crystal  symmetry  functional  remark  net magnetic moment μ [μ_B/atom]
hexagonal Tc3CN  P63mc  DFT (r2SCAN)  -  0.00
Ta3Fe6ZnGeSb  Imm2  DFT (r2SCAN)  -  0.00
tetragonal Rb3IrO4  I4/mmm  DFT (r2SCAN)  the magnetic order is undecided  0.00
NiHf(BO3)2  R-3  r²SCAN+U  -  0.00
monoclinic Li24Zr6O19(O2)5  Cm  r²SCAN+rVV10  -  0.00
orthorhombic AlSnAsO4  Pbam  r²SCAN+rVV10  -  0.00
CrVF8  P1  r²SCAN+U+rVV10  -  0.00
trigonal In2SnO4  P-3  r²SCAN+rVV10  -  0.00